First-principles data

trigonal Mo<sub>2</sub>WSe<sub>2</sub>S<sub>16</sub> (space group P312) / HSE06+D3 / average volume per atom: 24.1 A^3/atom